Relaxed structures from a DFT study of B on Si's site next to Sn on Si's site in SiO2 (P3221)

They can include metastable forms and reference structures, such as a clean host or a free molecule. Learned potentials proposed many of the starting structures, and made any amorphous part.

A periodic cell (BO96Si46Sn, net moment 1 μB), relaxed in HSE06:
144
Lattice="-12.4556 4.3147 0 -2.4911 -12.9442 0 7.4733 4.3147 10.9336" pbc="T T T"
Si -8.712 -6.372 0.009
Si -3.664 -6.405 0.018
Si -6.159 -2.066 0.005
Si -8.613 2.224 0.078
B -13.709 -6.305 0.193
O -12.335 -6.296 0.544
O -4.68 -10.367 0.646
O -9.749 -1.792 0.68
O -4.738 -1.788 0.712
O -7.159 2.417 0.729
O -12.167 2.476 0.659
O -7.312 -6.098 0.757
O -2.297 -6.057 0.787
O -9.828 -6.829 1.073
O -4.804 -6.842 1.067
O -12.259 -2.48 1.121
O -7.249 -2.516 1.106
O -2.229 -2.539 1.081
O -4.653 1.748 1.116
O -9.683 1.71 1.173
O -2.136 -10.793 1.264
Si -11.284 -6.572 1.729
Si -3.634 -10.744 1.817
Si -6.195 -6.552 1.826
Si -8.681 -2.254 1.796
Si -3.636 -2.226 1.807
Si -11.125 2.028 1.82
Si -6.078 1.977 1.832
Si -1.21 -6.548 1.872
O -9.179 -3.61 2.502
O 0.816 -3.639 2.52
O -6.576 0.622 2.549
O -1.594 0.79 2.468
O -11.67 -7.891 2.573
O -6.658 -7.904 2.567
O -1.714 -7.904 2.574
O -4.127 -3.56 2.563
O -11.16 -5.325 2.765
O -5.999 -5.375 2.911
O -8.552 -1.085 2.899
O 1.442 -1.109 2.917
O -3.451 -1.033 2.873
O -5.961 3.14 2.935
O -3.681 -9.621 2.981
O -1.05 -5.416 3.003
Si -7.59 -8.653 3.647
Si -10.172 -4.326 3.555
Si -5.083 -4.275 3.645
Si -7.612 0.001 3.62
Si -2.518 0.075 3.578
Si -2.663 -8.592 3.686
Si -0.094 -4.308 3.666
Si -10.105 4.317 3.658
O -8.626 -7.617 4.31
O -11.055 -3.215 4.326
O -6.047 -3.185 4.344
O -1.024 -3.187 4.346
O -8.544 1.138 4.277
O -3.479 1.138 4.32
O -3.569 -7.489 4.429
O 1.391 1.069 4.39
O -9.263 -5.1 4.642
O -1.554 -0.624 4.666
O -1.726 -9.342 4.762
O -4.167 -4.963 4.779
O 0.861 -4.991 4.775
O -6.764 -0.691 4.798
O -9.167 3.62 4.777
O -4.168 3.638 4.79
Si -8.738 -6.425 5.385
Si -1.127 -1.983 5.409
Si -8.667 2.244 5.447
Si 1.312 -6.382 5.455
Si -3.707 -6.315 5.521
Si -6.175 -2.028 5.457
Si -3.669 2.263 5.462
Si 1.269 2.252 5.478
O -7.283 -6.171 6.033
O -9.699 -1.852 6.148
O 0.293 -1.771 6.133
O -4.732 -1.665 6.073
O -2.279 -6.071 6.222
O -7.238 2.456 6.159
O -2.264 2.543 6.193
O 2.699 2.534 6.167
O -2.222 -2.366 6.521
O 0.231 -6.813 6.573
O -4.793 -6.73 6.645
O 2.743 -2.559 6.579
O -7.173 -2.528 6.635
O -4.747 1.753 6.556
O 0.223 1.807 6.622
O -7.269 6.103 6.559
Si -6.293 -6.622 7.229
Si -3.664 -2.143 7.183
Si -1.185 -6.558 7.3
Si -8.639 -2.291 7.28
Si 1.318 -2.264 7.273
Si -6.17 1.991 7.274
Si -1.202 2.087 7.313
Si 3.773 2.065 7.276
O -4.147 -3.553 7.784
O -4.245 4.901 7.858
O -1.657 -7.929 8
O -9.108 -3.667 7.965
O 0.809 -3.613 7.99
O -6.635 0.617 7.99
O -1.694 0.734 8.028
O 3.297 0.701 7.984
O -6.385 -5.542 8.423
O 3.921 -5.452 8.41
O -1.046 -5.414 8.425
O -3.577 -1.056 8.367
O 1.438 -1.105 8.386
O -6.066 3.126 8.417
O 3.933 3.214 8.398
O -1.072 3.254 8.416
Si 2.409 -8.648 9.097
Si -0.11 -4.308 9.122
Si -7.54 -0.094 9.117
Si -2.638 0.016 9.117
Si 2.389 -0.022 9.099
Si -5.122 4.264 9.057
Si -0.108 4.334 9.119
Sn -5.264 -4.195 9.183
O 1.501 -7.517 9.794
O -1.05 -3.213 9.832
O -3.599 1.084 9.84
O -6.031 5.386 9.771
O -1.036 5.453 9.819
O 4.07 -3.325 9.94
O 1.472 1.064 9.856
O -6.557 -2.971 10.037
O 3.352 -0.775 10.149
O 0.826 -5.01 10.231
O -6.522 -0.872 10.164
O -1.701 -0.698 10.213
O -4.161 3.618 10.182
O 0.825 3.605 10.216
O 5.835 3.594 10.207
O -4.099 -4.963 10.479
Si 1.362 -6.367 10.916
Si 6.321 2.222 10.897
Si -3.71 2.266 10.93

A periodic cell (BO96Si46Sn, charge -1), relaxed in HSE06:
144
Lattice="-12.4556 4.3147 0 -2.4911 -12.9442 0 7.4733 4.3147 10.9336" pbc="T T T"
Si -8.734 -6.376 0.011
B -13.782 -6.218 0.065
Si -8.621 2.237 0.068
O -12.357 -6.213 0.471
O -4.683 -10.368 0.665
O -9.75 -1.793 0.671
O -4.746 -1.806 0.699
O -7.158 2.4 0.718
O -12.178 2.457 0.682
O -7.338 -6.106 0.772
O -2.318 -6.094 0.761
O -9.866 -6.809 1.06
O -4.822 -6.842 1.056
O -2.239 -2.554 1.083
O -12.256 -2.465 1.109
O -7.253 -2.519 1.101
O -4.652 1.749 1.128
O -2.125 -10.903 1.23
O -9.68 1.714 1.174
Si -11.351 -6.524 1.665
Si -3.593 -10.777 1.797
Si -6.207 -6.561 1.825
Si -1.219 -6.56 1.843
Si -8.687 -2.257 1.79
Si -3.648 -2.238 1.802
Si -11.119 2.023 1.829
Si -6.083 1.972 1.828
O -11.725 -7.848 2.526
O -9.183 -3.613 2.494
O -6.575 0.614 2.543
O -11.616 0.664 2.533
O -1.613 0.782 2.48
O -6.664 -7.915 2.568
O -1.685 -7.899 2.592
O -4.146 -3.565 2.566
O -11.183 -5.305 2.747
O -6.012 -5.386 2.913
O -8.552 -1.091 2.895
O 1.448 -1.121 2.932
O -3.47 -1.041 2.865
O -5.975 3.135 2.933
O -3.643 -9.647 2.967
O -1.059 -5.403 2.96
Si -10.174 -4.34 3.545
Si -7.588 -8.671 3.65
Si -7.606 -0.009 3.618
Si -2.532 0.061 3.58
Si -10.095 4.327 3.635
Si -2.644 -8.609 3.675
Si -5.094 -4.289 3.651
Si -0.092 -4.326 3.658
O -8.611 -7.643 4.34
O -8.536 1.127 4.275
O -3.495 1.106 4.345
O -3.559 -7.512 4.422
O -11.015 -3.228 4.359
O -6.058 -3.208 4.36
O -1.005 -3.201 4.354
O 1.403 1.046 4.419
O -9.253 -5.132 4.609
O -1.576 -0.653 4.668
O -9.114 3.628 4.725
O -1.709 -9.352 4.763
O -4.166 -4.987 4.766
O 0.849 -5.023 4.768
O -6.746 -0.705 4.783
O -4.159 3.61 4.778
Si -8.723 -6.43 5.391
Si -1.144 -2.004 5.423
Si -8.661 2.25 5.43
Si 1.327 -6.39 5.481
Si -3.707 -6.338 5.513
Si -6.182 -2.041 5.47
Si -3.676 2.243 5.476
Si 1.278 2.245 5.484
O -7.276 -6.156 6.045
O -4.736 -1.695 6.082
O -2.28 -6.083 6.216
O -9.712 -1.818 6.208
O 0.256 -1.756 6.174
O -7.246 2.428 6.177
O -2.267 2.532 6.199
O 2.704 2.534 6.181
O 2.711 -2.53 6.533
O -2.244 -2.416 6.514
O -4.795 -6.765 6.623
O 0.226 -6.833 6.577
O -7.199 -2.514 6.631
O -4.755 1.755 6.574
O 0.226 1.809 6.626
O -7.261 6.113 6.564
Si -6.28 -6.614 7.243
Si -3.681 -2.196 7.201
Si -1.188 -6.56 7.299
Si 1.315 -2.251 7.282
Si -8.628 -2.243 7.341
Si -6.181 1.969 7.306
Si -1.201 2.079 7.317
Si 3.785 2.076 7.286
O -4.162 -3.589 7.814
O -4.254 4.899 7.842
O -1.667 -7.926 8.008
O -9.107 -3.638 7.991
O 0.816 -3.602 8.003
O -6.61 0.611 8.049
O -1.688 0.721 8.021
O 3.313 0.713 8.002
O -6.34 -5.563 8.445
O -1.035 -5.41 8.414
O -3.563 -1.074 8.354
O 1.468 -1.1 8.401
O -6.082 3.142 8.415
O -1.068 3.243 8.424
O 3.943 3.23 8.4
O 3.945 -5.412 8.459
Si -5.123 4.268 9.047
Si 2.418 -8.635 9.112
Si -0.106 -4.307 9.127
Si -2.639 0.001 9.106
Si 2.381 0.015 9.115
Si -0.122 4.341 9.125
Si -7.543 -0.036 9.228
Sn -5.326 -4.134 9.256
O 1.492 -7.523 9.814
O -1.051 -3.22 9.839
O 3.94 -3.16 9.772
O -3.587 1.083 9.825
O 1.425 1.117 9.802
O -6.027 5.386 9.777
O -1.059 5.45 9.817
O -6.552 -2.878 9.928
O 0.822 -5.016 10.239
O -1.689 -0.699 10.2
O -4.153 3.615 10.161
O 0.813 3.637 10.24
O 5.824 3.585 10.223
O 3.3 -0.661 10.251
O -4.085 -4.96 10.468
O -6.704 -0.598 10.456
Si 1.369 -6.365 10.932
Si 3.769 -2.054 10.923
Si 6.318 2.217 10.907
Si -3.71 2.262 10.913
Si 1.298 2.264 10.93

A periodic cell (BO96Si46Sn, net moment 1 μB), relaxed in DD-r2SCAN (41.7% exact exchange):
144
Lattice="-12.2604 4.2471 0 -2.4521 -12.7414 0 7.3562 4.2471 10.7833" pbc="T T T"
Si -8.58 -6.244 0.011
Si -3.619 -6.246 0.015
Si -10.988 -1.99 0.006
Si -6.061 -1.997 0.01
Si -8.46 2.19 0.105
B -13.505 -5.99 0.222
O -12.139 -6.066 0.523
O -4.575 -10.193 0.609
O -9.539 -1.759 0.639
O -11.924 2.439 0.621
O -7.171 -6.013 0.725
O -2.213 -5.981 0.725
O -4.618 -1.762 0.658
O -6.996 2.357 0.695
O -9.677 -6.695 1.077
O -4.685 -6.723 1.11
O -7.083 -2.477 1.144
O -2.149 -2.496 1.108
O -2.084 -10.742 1.216
O -12.005 -2.426 1.163
O -9.486 1.663 1.214
O -4.53 1.707 1.15
Si -11.132 -6.447 1.706
Si -3.568 -10.624 1.777
Si -6.096 -6.475 1.814
Si -1.177 -6.467 1.841
Si -8.53 -2.243 1.782
Si -3.574 -2.218 1.785
Si -5.964 1.902 1.824
Si -10.941 1.964 1.809
O -9.058 -3.6 2.432
O -1.609 0.725 2.398
O -11.56 -7.786 2.47
O -6.578 -7.834 2.501
O -1.684 -7.825 2.506
O 0.771 -3.632 2.454
O -4.101 -3.549 2.494
O -6.491 0.551 2.492
O -11.019 -5.272 2.803
O -5.956 -5.33 2.925
O -8.446 -1.117 2.918
O -3.437 -1.063 2.882
O 1.391 -1.142 2.929
O -5.895 3.033 2.945
O -3.598 -9.535 2.953
O -1.076 -5.365 2.998
Si -10.028 -4.25 3.529
Si -2.522 0.071 3.538
Si -7.505 -8.529 3.603
Si -2.627 -8.466 3.63
Si -5.043 -4.212 3.605
Si -0.131 -4.244 3.624
Si -7.518 -0.008 3.589
Si -9.975 4.251 3.607
O -8.532 -7.468 4.207
O -8.429 1.154 4.194
O -3.463 1.161 4.235
O -3.54 -7.346 4.311
O -10.871 -3.108 4.265
O -5.98 -3.1 4.277
O -1.031 -3.091 4.261
O 1.34 1.082 4.313
O -9.122 -4.978 4.631
O -1.71 -9.154 4.746
O -1.568 -0.57 4.653
O -9.019 3.608 4.726
O -4.132 -4.859 4.75
O 0.813 -4.87 4.757
O -6.676 -0.64 4.789
O -4.138 3.62 4.774
Si -8.591 -6.317 5.312
Si -3.637 -6.214 5.432
Si 1.316 -6.241 5.411
Si -6.068 -1.972 5.408
Si -1.098 -1.924 5.35
Si -8.516 2.235 5.376
Si -3.61 2.25 5.403
Si 1.263 2.236 5.417
O -7.119 -6.112 5.907
O 0.325 -1.722 6.038
O -4.612 -1.639 5.974
O -2.201 -5.992 6.092
O -9.504 -1.773 6.08
O -7.083 2.409 6.06
O -2.186 2.517 6.074
O 2.705 2.493 6.059
O 0.276 -6.707 6.538
O 2.731 -2.505 6.515
O -2.141 -2.338 6.485
O -4.631 1.723 6.523
O -7.106 5.994 6.509
O -4.671 -6.663 6.578
O -7.017 -2.476 6.607
O 0.261 1.783 6.58
Si -6.179 -6.594 7.109
Si -3.591 -2.137 7.099
Si -1.159 -6.479 7.204
Si -8.484 -2.237 7.227
Si 1.307 -2.242 7.189
Si -6.067 1.925 7.203
Si -1.179 2.034 7.218
Si 3.733 2.006 7.186
O -4.102 -3.547 7.646
O -4.195 4.744 7.713
O -8.983 -3.625 7.839
O -1.665 -7.844 7.865
O 0.764 -3.592 7.852
O -6.539 0.563 7.892
O 3.223 0.649 7.851
O -1.711 0.677 7.864
O -6.3 -5.549 8.319
O -1.075 -5.36 8.343
O -3.549 -1.099 8.312
O 1.403 -1.132 8.338
O 3.863 3.124 8.325
O 3.867 -5.394 8.392
O -6.007 3.039 8.356
O -1.087 3.158 8.353
Si -5.069 4.189 8.942
Si 2.354 -8.508 8.981
Sn -5.165 -4.23 9.035
Si -0.148 -4.238 9
Si -2.629 0.017 8.995
Si 2.311 0.004 8.995
Si -0.145 4.269 9.005
Si -7.45 -0.04 9.076
O 1.447 -7.371 9.637
O -5.955 5.343 9.604
O -1.078 -3.124 9.666
O 3.884 -3.125 9.674
O -3.565 1.114 9.674
O 1.386 1.128 9.654
O -1.061 5.415 9.653
O -6.441 -2.919 9.812
O 0.769 -4.902 10.132
O -1.682 -0.631 10.105
O 3.242 -0.635 10.128
O -4.112 3.609 10.088
O 0.774 3.616 10.143
O 5.743 3.583 10.107
O -6.539 -0.635 10.243
O -4.05 -4.862 10.408
Si 1.343 -6.248 10.773
Si 6.239 2.208 10.754

A periodic cell (BO96Si46Sn, charge -1), relaxed in DD-r2SCAN (41.7% exact exchange):
144
Lattice="-12.2604 4.2471 0 -2.4521 -12.7414 0 7.3562 4.2471 10.7833" pbc="T T T"
Si -6.003 -10.489 0.007
Si -8.591 -6.249 0.013
Si -6.065 -1.991 0.008
B -13.563 -6.098 0.071
Si -8.47 2.23 0.076
O -12.138 -6.103 0.442
O -4.573 -10.199 0.632
O -9.547 -1.762 0.636
O -11.938 2.426 0.645
O -7.176 -6.013 0.722
O -2.225 -5.979 0.718
O -4.623 -1.766 0.659
O -7 2.38 0.68
O -9.68 -6.69 1.085
O -4.691 -6.728 1.092
O -7.089 -2.476 1.139
O -2.156 -2.509 1.118
O -12.012 -2.43 1.142
O -2.06 -10.743 1.244
O -9.479 1.688 1.203
O -4.54 1.718 1.156
Si -11.172 -6.438 1.648
Si -3.529 -10.633 1.778
Si -6.097 -6.482 1.804
Si -1.183 -6.474 1.825
Si -8.537 -2.245 1.778
Si -3.58 -2.222 1.788
Si -5.98 1.92 1.812
Si -10.929 1.97 1.812
O -9.059 -3.604 2.426
O -1.609 0.725 2.415
O -11.564 -7.769 2.462
O -6.58 -7.841 2.491
O -1.689 -7.809 2.525
O -4.113 -3.551 2.494
O -11.45 0.611 2.466
O -6.509 0.563 2.473
O -11.045 -5.257 2.757
O -5.954 -5.344 2.921
O -8.447 -1.121 2.914
O -3.443 -1.065 2.881
O 1.4 -1.143 2.94
O -5.907 3.04 2.948
O -3.605 -9.542 2.967
O -1.063 -5.354 2.969
Si -10.046 -4.265 3.505
Si -2.522 0.065 3.542
Si -7.496 -8.534 3.604
Si -2.632 -8.472 3.631
Si -5.048 -4.221 3.606
Si -0.115 -4.249 3.615
Si -7.514 -0.011 3.581
Si -9.963 4.259 3.597
O -8.499 -7.469 4.236
O -8.426 1.143 4.201
O -3.469 1.143 4.25
O -3.54 -7.355 4.327
O -10.869 -3.116 4.256
O -5.994 -3.117 4.273
O -1.014 -3.094 4.25
O 1.353 1.07 4.334
O -9.143 -4.999 4.607
O -1.704 -9.157 4.745
O -4.126 -4.864 4.741
O -1.583 -0.588 4.664
O -8.992 3.609 4.707
O 0.809 -4.886 4.758
O -6.649 -0.645 4.761
O -4.12 3.607 4.761
Si -8.577 -6.304 5.325
Si 1.317 -6.257 5.411
Si -3.642 -6.215 5.442
Si -6.069 -1.982 5.403
Si -1.112 -1.944 5.356
Si -8.509 2.236 5.371
Si -3.604 2.242 5.407
Si 1.272 2.239 5.419
O -7.122 -6.057 5.939
O -4.609 -1.672 5.967
O -2.202 -5.989 6.096
O -9.514 -1.782 6.093
O 0.305 -1.726 6.056
O -7.081 2.394 6.068
O -2.178 2.507 6.078
O 2.713 2.503 6.061
O 0.268 -6.729 6.527
O 2.72 -2.49 6.499
O -2.155 -2.389 6.475
O -4.626 1.732 6.531
O -7.101 6.004 6.516
O -4.681 -6.66 6.574
O -7.037 -2.463 6.586
O 0.274 1.791 6.588
Si -3.604 -2.187 7.109
Si -6.171 -6.526 7.151
Si -1.159 -6.482 7.203
Si -8.479 -2.216 7.25
Si 1.306 -2.237 7.193
Si -6.063 1.922 7.217
Si -1.169 2.032 7.223
Si 3.74 2.023 7.192
O -4.12 -3.567 7.685
O -4.2 4.793 7.722
O -1.668 -7.846 7.865
O -8.979 -3.606 7.861
O 0.776 -3.586 7.865
O -6.514 0.566 7.921
O -1.689 0.672 7.867
O 3.229 0.666 7.86
O -1.047 -5.368 8.343
O -3.531 -1.098 8.279
O 1.412 -1.12 8.335
O -6.001 3.063 8.344
O 3.866 3.145 8.324
O -6.263 -5.499 8.355
O 3.851 -5.342 8.379
O -1.084 3.156 8.359
Si -5.064 4.209 8.938
Si 2.359 -8.493 8.996
Si -0.138 -4.239 9.009
Si -2.626 0.007 8.981
Si 2.312 0.018 8.998
Si -0.149 4.275 9.009
Sn -5.269 -4.063 9.134
Si -7.445 -0.027 9.112
O 3.864 -3.067 9.614
O 1.376 1.141 9.645
O -5.962 5.343 9.619
O 1.441 -7.363 9.651
O -1.073 -3.129 9.669
O -3.554 1.116 9.654
O -1.062 5.41 9.659
O -6.466 -2.79 9.773
O 0.779 -4.894 10.146
O -1.683 -0.637 10.098
O 3.228 -0.605 10.149
O -4.108 3.609 10.075
O 0.777 3.623 10.144
O 5.716 3.575 10.129
O -4.049 -4.846 10.367
O -6.622 -0.546 10.355
Si 3.73 -1.991 10.781
Si 6.234 2.208 10.768
Si -3.635 2.253 10.773

A periodic cell (BO96Si46Sn, net moment 1 μB), relaxed in r2SCAN:
144
Lattice="-12.2978 4.2601 0 -2.4596 -12.7802 0 7.3787 4.2601 10.8319" pbc="T T T"
Si -8.591 -6.254 0.006
Si -3.606 -6.258 0.034
Si -11.015 -1.987 0.006
Si -6.072 -1.995 0.011
Si -8.481 2.225 0.085
B -13.53 -6.181 0.182
O -12.14 -6.171 0.495
O -4.558 -10.219 0.586
O -9.543 -1.756 0.623
O -4.607 -1.748 0.642
O -11.947 2.462 0.612
O -7.146 -6.018 0.684
O -2.177 -5.96 0.713
O -6.991 2.378 0.666
O -9.651 -6.735 1.118
O -2.134 -2.517 1.148
O -4.657 -6.743 1.157
O -12.016 -2.458 1.186
O -7.079 -2.493 1.174
O -9.492 1.679 1.225
O -4.519 1.719 1.186
O -2.06 -10.746 1.293
Si -11.141 -6.511 1.714
Si -3.583 -10.663 1.797
Si -6.108 -6.502 1.821
Si -8.549 -2.259 1.794
Si -3.585 -2.236 1.798
Si -5.984 1.912 1.833
Si -10.967 1.968 1.813
Si -1.168 -6.49 1.858
O -9.088 -3.639 2.425
O -11.515 0.591 2.442
O -1.627 0.699 2.388
O -11.557 -7.865 2.489
O -6.607 -7.887 2.476
O -1.72 -7.865 2.487
O -4.133 -3.595 2.471
O -6.517 0.537 2.487
O -11.075 -5.314 2.818
O -3.473 -1.093 2.933
O -3.651 -9.576 2.995
O -6.012 -5.367 2.968
O -1.086 -5.398 3.044
O 1.372 -1.16 2.967
O -8.492 -1.135 2.955
O -5.952 3.041 2.982
Si -10.082 -4.267 3.536
Si -7.542 -8.546 3.617
Si -2.661 -8.483 3.648
Si -5.079 -4.225 3.62
Si -0.13 -4.249 3.64
Si -7.55 -0.005 3.61
Si -2.544 0.067 3.559
Si -10.015 4.259 3.635
O -8.562 -7.452 4.213
O -10.96 -3.102 4.232
O -1.052 -3.077 4.249
O -8.477 1.173 4.204
O -3.5 1.179 4.234
O -3.584 -7.345 4.319
O -6.027 -3.088 4.268
O 1.322 1.11 4.302
O -9.174 -4.954 4.686
O -1.57 -0.538 4.7
O -1.723 -9.147 4.783
O 0.819 -4.852 4.803
O -4.148 -4.837 4.788
O -6.696 -0.611 4.837
O -9.071 3.64 4.798
O -4.153 3.66 4.807
Si -8.609 -6.307 5.349
Si 1.312 -6.263 5.415
Si -6.077 -1.969 5.431
Si -1.088 -1.918 5.372
Si -8.536 2.249 5.412
Si -3.611 2.272 5.421
Si 1.271 2.259 5.435
Si -3.65 -6.211 5.465
O -7.123 -6.08 5.939
O -9.508 -1.81 6.046
O 0.368 -1.727 6.03
O -4.596 -1.642 5.98
O -2.184 -5.992 6.098
O -7.072 2.445 6.061
O -2.161 2.537 6.073
O 2.74 2.516 6.055
O -2.109 -2.352 6.539
O -4.669 -6.672 6.638
O 0.297 -6.746 6.579
O 2.781 -2.535 6.591
O -4.612 1.726 6.573
O 0.291 1.782 6.629
O -7.104 6.005 6.566
O -7.014 -2.496 6.655
Si -3.588 -2.164 7.132
Si -6.192 -6.57 7.171
Si -1.16 -6.513 7.234
Si -8.516 -2.275 7.233
Si 1.319 -2.267 7.219
Si -6.072 1.942 7.227
Si -1.176 2.03 7.247
Si 3.743 2.005 7.215
O -4.095 -3.601 7.655
O -4.211 4.778 7.752
O -1.681 -7.902 7.868
O -9.021 -3.67 7.858
O 0.763 -3.64 7.86
O -6.571 0.551 7.885
O -1.72 0.649 7.871
O 3.217 0.624 7.855
O -6.337 -5.528 8.397
O -1.09 -5.408 8.408
O 3.814 -5.409 8.396
O 1.374 -1.158 8.393
O -3.581 -1.123 8.367
O -6.034 3.043 8.412
O -1.118 3.147 8.413
O 3.838 3.118 8.385
Si 2.336 -8.534 9.026
Si -0.159 -4.255 9.04
Si -2.648 0.015 9.031
Si 2.305 -0.006 9.028
Si -5.092 4.218 8.991
Si -0.16 4.281 9.042
Sn -5.213 -4.146 9.109
Si -7.497 -0.064 9.06
O -6.01 5.374 9.641
O 1.418 -7.37 9.659
O -1.1 -3.114 9.676
O -3.598 1.136 9.691
O 1.376 1.132 9.691
O -1.085 5.448 9.673
O 3.927 -3.174 9.765
O -6.501 -2.885 9.919
O 0.774 -4.879 10.204
O -6.524 -0.728 10.204
O -1.696 -0.607 10.174
O 3.261 -0.644 10.162
O 0.774 3.647 10.2
O 5.731 3.62 10.185
O -4.131 3.65 10.161
O -4.039 -4.828 10.458
Si 1.35 -6.252 10.825
Si 6.254 2.228 10.812
